Computed values

PBEsol on HSE06 geometries gives Zn on Ga's site next to Zr on Ga's site in β-Ga2O3 (C2/m) (charge +1, spin 1/2, on the Ga site with 4 O at a mean 1.84 Å and the Ga site with 6 O at a mean 2.00 Å, about C1 symmetry, nucleus: Zr with 6 O at 1.97 to 2.21 Å, part of the defect, 4.67 Å from the atom with the most spin) a quadrupole coupling eQVzz/h of ⁹¹Zr of -42.6 MHz and a net spin on the atom (in its Voronoi cell) of 0.000 electrons. r2SCAN predicts that a Pt_Si center in hafnon (HfSiO4) (remark: the spin is unsure) has a unpaired electrons (charge +1) of 1, a unpaired electrons (charge 0) of 0.0, a unpaired electrons (charge -1) of 1, a unpaired electrons (charge -2) of 0.0, a unpaired electrons (charge -4) of 0.0 and a local moment on the Pt atom (charge +1, in its PAW sphere) of 0.45 μB. PBEsol on rescaled r2SCAN geometries predicts that a freestanding (0001) thin film (t = 0.98 nm) of trigonal Ta2N (P-3m1) (6 atomic layers, Ta termination top and bottom, bulk-truncated d12(Ta–N) = 1.26 Å) (remark: this method missed its lab check on elements' work functions) has a work function of 4.98 eV. r2SCAN+rVV10 gives Fe-doped wurtzite AlN with Fe on 4.17% of cation sites (zero pressure, single Al46Fe2N48 SQS realization, uniform (no nucleation or domain walls) switching through the layered hexagonal structure) (remark: not checked against measurements) a switching barrier of 221.5 meV per formula unit, an energy of the reversed state relative to the start, with the dopants left in place of 0.0 meV per formula unit and a spontaneous polarization (half the charge switched along c) of 134.7 μC/cm². r2SCAN gives an In atom (bonded to 7 O; to 6 O without the defect; 2.59 Å from the defect) at interstitial H (charge -1; as a hydroxyl; nearest metals In at 2.6 Å, In at 2.7 Å, In at 2.7 Å, In at 2.9 Å and In at 2.9 Å) in amorphous In2O3 (remark: not checked against measurements; a learned potential made the glass; metals trap two of the electrons, and in HSE06 such forms are almost never as stable as charge +1; includes a lasting rearrangement of the glass; without the cell's charged background, about 0.2 eV higher per unit of positive charge; with the core hole its sign may differ) an initial-state In 1s binding-energy shift (relative to its element's mean in the defect-free film) of -0.01 eV and an initial-state In 1s binding-energy shift (relative to the same atom without the defect) of 0.06 eV. r2SCAN on HSE06 geometries gives the (C_O–Hf_Zr) defect complex in monoclinic ZrO2 (P21/c) (charge +1, spin 1/2, on the O site with 3 Zr at a mean 2.09 Å, about C1 symmetry, nucleus: O with 1 C at 1.44 Å and 3 Zr at 2.23 to 2.24 Å, 1.44 Å from the atom with the most spin) (remark: in a test radical the isotropic part was over 25% off the all-electron value) an isotropic ¹⁷O hyperfine coupling a of -21.0 MHz and an axial ¹⁷O hyperfine coupling b (A∥ = a + 2b) of -11.6 MHz. PBEsol gives Re diffusion along the coincident-site Rh(111)/Al2O3(0001) heterointerface (Al-terminated α-Al2O3) (3:1 heterointerface supercell, azimuthal angle 30°, misfit strain of -2.2% and -2.2% accommodated in Al2O3) (remark: the same calculation in r2SCAN missed its lab check; an idealized interface; not relaxed in its magnetic state; the cell's two interfaces act on each other across the thin layer) an activation energy in the easiest direction minus the bulk's of -0.83 eV and an activation energy in the easiest direction minus the bulk's, plus the segregation energy of -1.09 eV. HISS + one-dimensional multiphonon theory with HSE06 coupling predicts that a Ta_i center in sapphire (Al2O3) (μ_tot(q = +3) = 0 μB, μ_tot(q = +2) = 1 μB, q = +2 in a metastable atomic configuration) (remark: one charge is never the lowest (negative U); it has rearranged away from the named sites; from an extrapolated curve; other routes probably dominate; such values missed their lab check badly, and real capture can be far faster) has a direct multiphonon capture cross-section at 300 K (electron capture at charge +3) of 1.4e-20 cm². r2SCAN on HSE06 geometries predicts that the (Sc_Mg–v_Mg) defect complex in rock salt MgO (charge +2, spin 3/2, about C2v symmetry, nucleus: O with 6 Mg at 2.09 to 2.13 Å, 5.12 Å from the atom with the most spin, mean of 2 alike) has a quadrupole coupling eQVzz/h of ¹⁷O of -0.93 MHz and a net spin on the atom (in its Voronoi cell) of 0.043 electrons. PBEsol predicts that the band of the C-H stretch of CH bonded to two C and Mo (one mode per cell) at the reacting site before the step C5H5* + H* → CpH (earlier: CpH dissociates at a bond to H) on clean Mo(110) (1.1 nm² surface cell) (remark: not checked against measurements) has an infrared intensity (per cell, field normal to the surface) of 0.0 km/mol. PBEsol + Boltzmann transport predicts that orthorhombic HfAu3 (Pmmn) (with b the longer of the a and b axes) (remark: the same calculation in r2SCAN missed its lab check) has an electron mean free path at 295 K, as ρλ over the phonon-limited resistivity (along a) of 8.26 nm, an electron mean free path at 295 K, as ρλ over the phonon-limited resistivity (along b) of 7.05 nm, an electron mean free path at 295 K, as ρλ over the phonon-limited resistivity (along c) of 6.99 nm, a current-weighted electron mean free path at 295 K (along a) of 8.80 nm, a current-weighted electron mean free path at 295 K (along b) of 7.86 nm and a current-weighted electron mean free path at 295 K (along c) of 7.48 nm. LAK on r2SCAN geometries predicts that an O atom (bonded to 3 In and 1 Ga; 3.15 Å from the defect) at an O vacancy holding one H (charge +1; as H on metal; the missing O was bonded to 2 In and 2 Ga; nearest metals In at 2.1 Å, Ga at 2.2 Å, Ga at 2.4 Å, In at 2.5 Å and Zn at 2.9 Å) in amorphous indium gallium zinc oxide with an atomic ratio of In:Ga:Zn = 2:3:1 (remark: such values missed their lab check; a learned potential made the glass) has a quadrupole coupling C_Q of ¹⁷O of 3.11 MHz. optB86b-vdW on r2SCAN geometries predicts that solute Au atoms in tetragonal IrO2 (P42/mnm) (element-rich limits at μi = μi(pure element) or where a vacancy formation energy reaches zero, other compounds neglected) (remark: not checked against measurements; this route is in doubt) has an equilibrium activation energy of diffusion as an interstitial, from its most stable site (Ir-rich) of 3.65 eV and an equilibrium activation energy of diffusion as an interstitial, from its most stable site (O-rich) of 6.49 eV. DD-PBE0 on HSE06 geometries predicts that P on Ge's site next to a vacancy of Ge in diamond-cubic Ge (Fd-3m) (at the measured lattice, charge -2, spin 1/2, about Cs symmetry) (remark: probably depends on the cell's size; sensitive to the k-mesh) has a net spin on all the Ge atoms of 0.99 electrons and a net spin on all the P atoms of 0.01 electrons. r2SCAN on HSE06 geometries gives Fe on Ga's site next to Zn on Ga's site in wurtzite GaN (P63mc) (charge -1, spin 5/2, about Cs symmetry) a net spin on all the Fe atoms of 3.98 electrons, a net spin on all the Ga atoms of 0.12 electrons, a net spin on all the N atoms of 0.88 electrons and a net spin on all the Zn atoms of 0.01 electrons. HSE06 on r2SCAN geometries predicts that nitrogen-doped InAs (F-43m) with a dopant concentration of 5.6×10²⁰ atoms/cm³ (3.12% of the arsenic replaced) (neutral dopants in a periodic supercell, lattice constants fixed at the undoped r2SCAN+rVV10 values, without SOC) (remark: this method missed its lab check) has a calculated change in the band gap on doping (between the host-like band edges) of -0.275 eV.